Calculated properties

Ca-substituted perovskite SrTiO3 (4 Ca on Sr sites per 8 formula units), one quasi-random cell, (001) film clamped to the lattice of SrMoO3, space group Pm, pseudocubic axes a ≤ b, single domain at 0 K and fixed strain | GGA-PBEsol (remark: the same calculation in r2SCAN+rVV10 missed its lab check; the perovskite cell's tilts and polarity may come from its cation order; for one orientation of the dopants; the cell is polar, so this may be a frozen ferroelectric's response; omits the quantum motion that keeps real SrTiO3 non-polar) | relative permittivity normal to the film between −1 and +1 MV/cm 58.3 | field-induced polarization perpendicular to the film at 1 MV/cm 5.07 μC/cm2 | stored energy density U (E = 1 MV/cm, out of plane) 2.53 J/cm³
rutile TiO2 with 1 Sn for Ti in 8 formula units, (110) film clamped to the lattice of RuO2, space group Cm, the ideal rutile cell's axes a ≤ b, single domain at 0 K and fixed strain | GGA-PBEsol (remark: the same calculation in r2SCAN+rVV10 missed its lab check; functionals disagree on whether it's polar; seems to include a switch that may be irreversible; the cell is polar, so this may be a frozen ferroelectric's response; undoped rutile TiO2 comes out much too soft) | relative permittivity normal to the film between −1 and +1 MV/cm 191 | electric-field-induced polarisation at 1 MV/cm along the stiffer of the two film-normal directions 14.23 μC/cm2 | electrostatic energy density stored at 1 MV/cm in the dielectrically stiffer direction along the film normal 7.05 J/cm³
TiO2 in the rutile structure with Ti partially replaced by Zn and Ta (1 and 2, respectively, in 8 formula units), minimum-energy arrangement among those tried, cell and ions relaxed to zero stress, Imm2, a ≤ b along the undistorted rutile axes, single-domain state, fixed cell, 0 K | r²SCAN+rVV10 with PBEsol's Born charges and ε∞ (remark: this method missed its lab check; functionals disagree on whether it's polar; the cell is polar, so this may be a frozen ferroelectric's response; undoped rutile TiO2 comes out much too soft) | c-axis relative permittivity between −1 and +1 MV/cm 131 | induced polarization along c at 1 MV/cm 11.54 μC/cm2 | charged energy density for a c-axis field of 1 MV/cm 5.54 J/cm³
rock-salt MgO with 2 Be for Mg in 16 formula units, one quasi-random cell, (001) film clamped to the lattice of VN, space group P1, pseudocubic axes a ≤ b, single domain at 0 K and fixed strain | GGA-PBEsol (remark: not checked against measurements; r2SCAN+rVV10 misses the rise in permittivity seen in real (Be,Mg)O films) | relative permittivity normal to the film between −1 and +1 MV/cm 13.2 | electric-field-induced polarisation at 1 MV/cm along the stiffer of the two film-normal directions 1.07 μC/cm2 | electrostatic energy density stored at 1 MV/cm in the dielectrically stiffer direction along the film normal 0.54 J/cm³
perovskite CaTiO3 with 1 Y_Ti and 1 Ta_Ti substitutions in 8 formula units, lowest-energy config. found, stress = 0, SG P1, pseudocubic a ≤ b ≤ c, single domain, 0 K, const. strain | r²SCAN+rVV10 with PBEsol's Born charges and ε∞ (remark: this method missed its lab check; the cell is polar, so this may be a frozen ferroelectric's response; r2SCAN+rVV10 overestimates undoped CaTiO3's permittivity) | εr along b between E = −1 and +1 MV/cm 142 | induced polarization along b at 1 MV/cm (stiffer sense) 12.37 μC/cm2 | stored energy density at 1 MV/cm along the b axis for the stiffer field polarity 5.58 J/cm³ | ΔPb from 0 to 1 MV/cm (E ∥ b, softer sense) 12.59 μC/cm2 | b-axis energy storage density (ESD) at 1 MV/cm in the softer sense 4.39 J/cm³
rutile TiO2 with 1 Al for Ti and 1 Ta for Ti in 8 formula units, lowest arrangement found, (110) film clamped to the lattice of RuO2, space group Cm, the ideal rutile cell's axes a ≤ b, single domain at 0 K and fixed strain | LDA (remark: the same calculation in r2SCAN+rVV10 missed its lab check; for one orientation of the dopants; seems to include a switch that may be irreversible; the cell is polar, so this may be a frozen ferroelectric's response; undoped rutile TiO2 comes out much too soft) | relative permittivity normal to the film between −1 and +1 MV/cm 188 | electric-field-induced polarisation at 1 MV/cm along the stiffer of the two film-normal directions 9.75 μC/cm2 | electrostatic energy density stored at 1 MV/cm in the dielectrically stiffer direction along the film normal 5.06 J/cm³
rocksalt SrO/BaO (110) superlattice, 1 and 1 cation planes in turn, stress-free, space group P4mm, pseudocubic axes a ≤ b, single domain at 0 K and fixed strain | r²SCAN+rVV10 with PBEsol's Born charges and ε∞ (remark: not checked against measurements; functionals disagree on how polar it is; the cell is polar, so this may be a frozen ferroelectric's response) | cross-plane relative permittivity εr between applied fields of ±1 MV/cm 49.4 | change in cross-plane polarization from 0 to 1 MV/cm 4.28 μC/cm2 | volumetric energy density on charging to 1 MV cm⁻¹ perpendicular to the layer planes 2.08 J/cm³
12-formula-unit rutile TiO2 cell containing 3 Ga in place of Ti and 1 more in interstitial positions, stress-free P1 phase, most stable arrangement tested, ideal rutile frame with a ≤ b, single-domain state at fixed strain and 0 K | LDA (remark: the same calculation in r2SCAN+rVV10 missed its lab check; the rutile cell can't hold a distortion that may lower it; undoped rutile TiO2 comes out much too soft) | c-axis relative permittivity between −1 and +1 MV/cm 75.3 | electric polarisation induced by a 1 MV/cm field in the less polarisable sense of the c axis 6.27 μC/cm2 | volumetric energy density stored at a c-axis bias of 1 MV/cm of the stiffer polarity 3.05 J/cm³ | electric polarisation induced by a 1 MV/cm field in the more polarisable sense of the c axis 6.90 μC/cm2 | energy stored per unit volume at 1 MV/cm with the field along c in the more easily polarised sense 3.47 J/cm³
Si-substituted perovskite BaTiO3 (1 Si on Ti sites per 8 formula units), stress-free, space group Cm, pseudocubic axes a ≤ b ≤ c, single domain at 0 K and fixed strain | GGA-PBEsol (remark: the same calculation in r2SCAN+rVV10 missed its lab check; functionals give different space groups; seems to include a switch that may be irreversible; the cell is polar, so this may be a frozen ferroelectric's response) | εr along b between E = −1 and +1 MV/cm 212 | induced polarization along b at 1 MV/cm (stiffer sense) 7.12 μC/cm2 | stored energy density at 1 MV/cm along the b axis for the stiffer field polarity 3.04 J/cm³ | ΔPb from 0 to 1 MV/cm (E ∥ b, softer sense) 30.16 μC/cm2 | b-axis energy storage density (ESD) at 1 MV/cm in the softer sense 4.59 J/cm³
perovskite-type CaTiO3 in which yttrium replaces 1 of the calcium atoms and aluminum replaces 1 of the titanium atoms in 8 formula units, single SQS cell clamped at its stress-free shape and volume, P1 space group, pseudocubic setting with a ≤ b ≤ c, one domain, T = 0 K | r²SCAN+rVV10 with PBEsol's Born charges and ε∞ (remark: this method missed its lab check; the cell is polar, so this may be a frozen ferroelectric's response; r2SCAN+rVV10 overestimates undoped CaTiO3's permittivity) | a-axis relative permittivity between −1 and +1 MV/cm 103 | electric-field-induced polarisation at 1 MV/cm along the stiffer of the ±a directions 8.81 μC/cm2 | ESD at 1 MV/cm along a (stiffer bias polarity) 3.88 J/cm³ | polarization change ΔP along a under 1 MV/cm applied in the dielectrically softer sense 9.31 μC/cm2 | volumetric energy density on charging to 1 MV cm⁻¹ in the dielectrically softer sense along a 4.02 J/cm³
superlattice built from repeated rutile TiO2/HfO2 (001) bilayers, 1 and 3 cation planes in turn, stress-free, space group Cmmm, the ideal rutile cell's axes a ≤ b, single domain at 0 K and fixed strain | r²SCAN+rVV10 with PBEsol's Born charges and ε∞ (remark: this method missed its lab check; undoped rutile TiO2 comes out much too soft) | cross-plane relative permittivity εr between applied fields of ±1 MV/cm 53.0 | change in cross-plane polarization from 0 to 1 MV/cm 4.60 μC/cm2 | volumetric energy density on charging to 1 MV cm⁻¹ perpendicular to the layer planes 2.29 J/cm³
a (110) superlattice of perovskite SrTiO3 and CaTiO3, 1 and 1 cation planes in turn, stress-free, space group P42mc, pseudocubic axes a ≤ b, single domain at 0 K and fixed strain | LDA (remark: the same calculation in r2SCAN+rVV10 missed its lab check; the cell is polar, so this may be a frozen ferroelectric's response; omits the quantum motion that keeps real SrTiO3 non-polar) | cross-plane relative permittivity εr between applied fields of ±1 MV/cm 117 | change in cross-plane polarization from 0 to 1 MV/cm 10.26 μC/cm2 | volumetric energy density on charging to 1 MV cm⁻¹ perpendicular to the layer planes 4.95 J/cm³
TiO2 (anatase, 8 f.u.) with Y on 1 of the Ti sites and F on 1 of the O sites, stress-free P1 cell, most stable atomic arrangement found, axes from the ideal anatase lattice (a ≤ b), evaluated for a single domain at 0 K with strain clamped | GGA-PBEsol (remark: the same calculation in r2SCAN+rVV10 missed its lab check; functionals give different space groups; the cell is polar, so this may be a frozen ferroelectric's response) | εr along b between E = −1 and +1 MV/cm 122 | induced polarization along b at 1 MV/cm (stiffer sense) 10.05 μC/cm2 | stored energy density at 1 MV/cm along the b axis for the stiffer field polarity 3.87 J/cm³ | ΔPb from 0 to 1 MV/cm (E ∥ b, softer sense) 11.45 μC/cm2 | b-axis energy storage density (ESD) at 1 MV/cm in the softer sense 3.96 J/cm³
rutile TiO2 with 2 Dy for Ti and 1 O vacancy in 12 formula units, lowest arrangement found, stress-free, space group P1, the ideal rutile cell's axes a ≤ b, single domain at 0 K and fixed strain | GGA-PBEsol (remark: the same calculation in r2SCAN+rVV10 missed its lab check; the rutile cell is partly reconstructed; the rutile cell can't hold a distortion that may lower it; the cell is polar, so this may be a frozen ferroelectric's response; undoped rutile TiO2 comes out much too soft) | c-axis relative permittivity between −1 and +1 MV/cm 58.7 | electric polarisation induced by a 1 MV/cm field in the less polarisable sense of the c axis 4.28 μC/cm2 | volumetric energy density stored at a c-axis bias of 1 MV/cm of the stiffer polarity 2.08 J/cm³ | electric polarisation induced by a 1 MV/cm field in the more polarisable sense of the c axis 5.94 μC/cm2 | energy stored per unit volume at 1 MV/cm with the field along c in the more easily polarised sense 3.28 J/cm³
a (001) superlattice of perovskite SrTiO3 and SrHfO3, 1 and 1 cation planes in turn, stress-free, space group Pc, pseudocubic axes a ≤ b, single domain at 0 K and fixed strain | r²SCAN+rVV10 with PBEsol's Born charges and ε∞ (remark: this method missed its lab check; the cell is polar, so this may be a frozen ferroelectric's response; its symmetry isn't settled; omits the quantum motion that keeps real SrTiO3 non-polar) | cross-plane relative permittivity εr between applied fields of ±1 MV/cm 43.1 | polarization induced by 1 MV/cm (normal to the layers, in the stiffer sense) 3.69 μC/cm² | energy density stored at 1 MV/cm (normal to the layers, in the stiffer sense) 1.85 J/cm³ | polarization induced by 1 MV/cm (normal to the layers, in the softer sense) 3.77 μC/cm² | energy density stored at 1 MV/cm (normal to the layers, in the softer sense) 1.88 J/cm³
TiO2 (anatase, 8 f.u.) with Sb on 2 of the Ti sites and N on 2 of the O sites, lowest arrangement found, stress-free, space group Pm, the ideal anatase cell's axes a ≤ b, single domain at 0 K and fixed strain | GGA-PBEsol (remark: the same calculation in r2SCAN+rVV10 missed its lab check; functionals disagree on whether it's polar; the cell is polar, so this may be a frozen ferroelectric's response) | εr along b between E = −1 and +1 MV/cm 81.9 | induced polarization along b at 1 MV/cm (stiffer sense) 6.38 μC/cm2 | stored energy density at 1 MV/cm along the b axis for the stiffer field polarity 2.34 J/cm³ | ΔPb from 0 to 1 MV/cm (E ∥ b, softer sense) 7.95 μC/cm2 | b-axis energy storage density (ESD) at 1 MV/cm in the softer sense 2.45 J/cm³
anatase-structured TiO2, (101)-oriented film under -0.5% biaxial strain, space group C2/m, axes of the ideal anatase cell, single domain, 0 K, constant strain | r²SCAN+rVV10 with PBEsol's Born charges and ε∞ (remark: this method missed its lab check) | relative permittivity normal to the film between −1 and +1 MV/cm 55.7 | field-induced polarization perpendicular to the film at 1 MV/cm 4.85 μC/cm2 | stored energy density U (E = 1 MV/cm, out of plane) 2.40 J/cm³
a (100) superlattice of rutile TiO2 and SnO2, 3 and 1 cation planes in turn, stress-free, space group P2, the ideal rutile cell's axes, single domain at 0 K and fixed strain | r²SCAN+rVV10 with PBEsol's Born charges and ε∞ (remark: this method missed its lab check; functionals disagree on whether it's polar; the cell is polar, so this may be a frozen ferroelectric's response; undoped rutile TiO2 comes out much too soft) | cross-plane relative permittivity εr between applied fields of ±1 MV/cm 40.6 | change in cross-plane polarization from 0 to 1 MV/cm 3.51 μC/cm2 | volumetric energy density on charging to 1 MV cm⁻¹ perpendicular to the layer planes 1.75 J/cm³
Mg-substituted perovskite BaTiO3 (1 Mg on Ba sites per 8 formula units), SG P4mm, relaxed to stress = 0, apc ≤ bpc ≤ cpc, 1 domain, 0 K, const. strain | r²SCAN+rVV10 with PBEsol's Born charges and ε∞ (remark: this method missed its lab check; the cell is polar, so this may be a frozen ferroelectric's response) | εr along b between E = −1 and +1 MV/cm 116 | b-axis polarization induced by an electric field of 1 MV/cm 10.18 μC/cm2 | energy stored per unit volume in a 1 MV/cm field parallel to b 4.36 J/cm³
rutile SnO2, stress-free, space group P42/mnm, the ideal rutile cell's axes a ≤ b, single domain at 0 K and fixed strain | LDA (remark: the same calculation in r2SCAN+rVV10 missed its lab check) | εr along b between E = −1 and +1 MV/cm 12.9 | b-axis polarization induced by an electric field of 1 MV/cm 1.06 μC/cm2 | energy stored per unit volume in a 1 MV/cm field parallel to b 0.53 J/cm³
Ge-substituted perovskite CaTiO3 (1 Ge on Ti sites per 8 formula units), SG P-1, relaxed to stress = 0, apc ≤ bpc ≤ cpc, 1 domain, 0 K, const. strain | r²SCAN+rVV10 with PBEsol's Born charges and ε∞ (remark: this method missed its lab check; r2SCAN+rVV10 overestimates undoped CaTiO3's permittivity) | c-axis relative permittivity between −1 and +1 MV/cm 134 | induced polarization along c at 1 MV/cm 11.78 μC/cm2 | charged energy density for a c-axis field of 1 MV/cm 4.81 J/cm³
SrTiO3 with the perovskite structure, (110) film at -3% biaxial strain, space group Imm2, pseudocubic axes a ≤ b, single domain at 0 K and fixed strain | GGA-PBEsol (remark: the same calculation in r2SCAN+rVV10 missed its lab check; functionals disagree on whether it's polar; seems to include a switch that may be irreversible; the cell is polar, so this may be a frozen ferroelectric's response; omits the quantum motion that keeps real SrTiO3 non-polar) | relative permittivity normal to the film between −1 and +1 MV/cm 274 | electric-field-induced polarisation at 1 MV/cm along the stiffer of the two film-normal directions 10.63 μC/cm2 | electrostatic energy density stored at 1 MV/cm in the dielectrically stiffer direction along the film normal 4.43 J/cm³
anatase-type TiO2 with Ti-site co-doping by 1 Be and 2 Sb per 8 formula units, stress-free P1 cell, most stable atomic arrangement found, axes from the ideal anatase lattice (a ≤ b), evaluated for a single domain at 0 K with strain clamped | LDA (remark: the same calculation in r2SCAN+rVV10 missed its lab check) | εr along b between E = −1 and +1 MV/cm 33.9 | induced polarization along b at 1 MV/cm (stiffer sense) 2.84 μC/cm2 | stored energy density at 1 MV/cm along the b axis for the stiffer field polarity 1.39 J/cm³ | ΔPb from 0 to 1 MV/cm (E ∥ b, softer sense) 2.99 μC/cm2 | b-axis energy storage density (ESD) at 1 MV/cm in the softer sense 1.48 J/cm³
rutile TiO2 with 1 Ca for Ti and 2 interstitial H in 8 formula units, lowest arrangement found, stress-free, space group Cm, the ideal rutile cell's axes a ≤ b, single domain at 0 K and fixed strain | LDA (remark: the same calculation in r2SCAN+rVV10 missed its lab check; undoped rutile TiO2 comes out much too soft) | εr along b between E = −1 and +1 MV/cm 69.1 | induced polarization along b at 1 MV/cm (stiffer sense) 5.85 μC/cm2 | stored energy density at 1 MV/cm along the b axis for the stiffer field polarity 2.86 J/cm³ | ΔPb from 0 to 1 MV/cm (E ∥ b, softer sense) 6.21 μC/cm2 | b-axis energy storage density (ESD) at 1 MV/cm in the softer sense 3.10 J/cm³